Computed values

Compound; Space group; System; Theory; Result; measured
orthorhombic BiInS2; #63; -; r2SCAN+rVV10; net magnetic moment μ 0.0 μB per atom; -
MgBeSe2; I-42d; -; HSE; theoretical direct gap Eg^dir 3.65 eV; -
CaPtTeO6; P312; -; r²SCAN; ΔHf -1.6 eV atom⁻¹; -
tetragonal Ba2ZnN2; #139; -; HSE06 with spin-orbit coupling where it matters, averaged at 300 K, over all directions; HSE06 mean hole effective mass mh* 0.83 m_e; -
Al5Ge; Cmmm; interstitial H; r²SCAN; "ΔV on adding one H atom 4.9 Å^3; difference in total cell magnetic moment (with minus without one interstitial H atom) 0.00 μB"; -
monoclinic ZnWO4; #13; -; r²SCAN; ΔHf -2.1 eV atom⁻¹; formation enthalpy -1235 kJ/mol (298 K)
orthorhombic CuPtAsSe2; #36; (010)-oriented surface; r²SCAN; surface formation energy 0.5 J m-2; -
monoclinic Mn5V4O12; #15; -; r2SCAN+U; surface oxygen vacancy formation energy 4.01 eV; -
orthorhombic Ba3O; #67; (011)-oriented surface; r²SCAN; surface formation energy 0.2 J m-2; -
orthorhombic Rb2Pt3S4; #69; neutral sulfur vacancy defect (VS), S-rich; HSE; defect formation energy 2.5 eV; -
monoclinic Sr3Zn2Ga; #15; -; r²SCAN; bulk elastic modulus 28 GPa; -
triclinic Lu8CrGe3O20; #1; -; r²SCAN; bulk elastic modulus 89 GPa; -
scheelite-type BaMoO4; #88; cobalt at an interstitial site (Co_i); r2SCAN, against HSE06's band edges; "depth of the donor charge transition level from the CBM 0.99 eV; defect acceptor level above the valence band edge 4.99 eV; energy separation between the deepest defect level and the nearest band edge 2.46 eV"; -
rhombohedral Sc4CS2; #166; -; r²SCAN; "largest atomic magnetic moment 0.33 μB; magnetization 0.13 T; unsigned degree of spin polarisation at EF 21 %; energetic preference for ferromagnetism over the lowest-lying alternative ordering 7 meV per magnetic atom"; -
Ba2Au2In; C2/c; -; r²SCAN; bulk elastic modulus 40 GPa; -
orthorhombic K2Ag2GeS4; #70; -; r²SCAN; "calculated density 3.66 g cm⁻³; energy above the convex hull of competing phases -15 meV/atom; E_coh 3.37 eV atom⁻¹"; -